When a pair made of an interstitial hydrogen atom and a nitrogen antisite on the boron site (H<sub>i</sub>–N<sub>B</sub>) in h-BN (at the measured lattice, charge 0, spin 1/2, about Cs symmetry, nucleus: H with 1 N at 1.00 Å, part of the defect, 1.99 Å from the atom with the most spin) is calculated with PBEsol on HSE06 geometries, the ¹H isotropic hyperfine coupling constant is 6.39 MHz, the ¹H anisotropic hyperfine constant b (A∥ = a + 2b) is 5.69 MHz and the local spin population from Voronoi analysis is 0.013 electrons.

When a pair made of an interstitial hydrogen atom and hafnium-site gallium (H<sub>i</sub>–Ga<sub>Hf</sub>) in ordered Hf<sub>0.5</sub>Zr<sub>0.5</sub>O<sub>2</sub> in Pc (polar orthorhombic phase, Hf and Zr in alternate (001) planes, charge -1, spin 1/2, about C1 symmetry, nucleus: H with 1 O at 1.02 Å, 1 Ga at 1.90 Å and 1 Hf at 2.56 Å, part of the defect, 1.9 Å from the atom with the most spin) is calculated with r2SCAN on HSE06 geometries (remark: this charge is never the stable one), the ¹H isotropic hyperfine coupling constant is 53.7 MHz, the ¹H anisotropic hyperfine constant b (A∥ = a + 2b) is 30.6 MHz and the local spin population from Voronoi analysis is 0.226 electrons.